Calculated properties

formula, case, method, remark, energy relative to the wurtzite film [meV per formula unit]
"AlN with dual cation substitution by Zn (8.33%) and Zr (8.33%) in the layered-hexagonal (h-BN-type) phase, layers held planar", "clamped to the wurtzite phase's (0001) plane at +3% biaxial strain, one quasi-random Al40Zn4Zr4N48 cell", LDA, not checked against measurements, 141.6
"AlN with dual cation substitution by Mg (8.33%) and Zr (8.33%) in the layered-hexagonal (h-BN-type) phase, layers held planar", "clamped to the wurtzite phase's (0001) plane at +1% biaxial strain, one quasi-random Al40Mg4Zr4N48 cell", LDA, not checked against measurements, 222.9
"GaN with dual cation substitution by Mg (8.33%) and Hf (8.33%) in the layered-hexagonal (h-BN-type) phase, layers held planar", "clamped to the wurtzite phase's (0001) plane at -2% biaxial strain, one quasi-random Ga40Mg4Hf4N48 cell", r2SCAN+rVV10, not checked against measurements, 551.0
"Al₀.₇₅Sc₀.₂₅N in the layered hexagonal phase constrained flat, with anion-site O at 6.25% and compensating cation vacancies at 2.08% of cation sites", "clamped to the wurtzite phase's (0001) plane at +1% biaxial strain, one quasi-random Al35Sc12N45O3 cell", r2SCAN+rVV10, not checked against measurements, 219.7
"AlN with dual cation substitution by Zn (16.7%) and Zr (16.7%) in the layered-hexagonal (h-BN-type) phase, layers held planar", "clamped to the wurtzite phase's (0001) plane at +2% biaxial strain, one quasi-random Al32Zn8Zr8N48 cell", LDA, not checked against measurements, 169.1
layered hexagonal (held flat) AlN with Ca on 16.7% of the cation sites and Ti on 16.7% of the cation sites, "clamped to the wurtzite phase's (0001) plane at 0% biaxial strain, one quasi-random Al32Ca8Ti8N48 cell", HSE06 on r2SCAN+rVV10 geometries, not checked against measurements, 336.9
"h-BN-like ZnO with 8.33% Be substitution on the cation sublattice, layers constrained to be planar", "clamped to the wurtzite phase's (0001) plane at -2% biaxial strain, one quasi-random Zn44Be4O48 cell", r2SCAN+rVV10, not checked against measurements, 332.2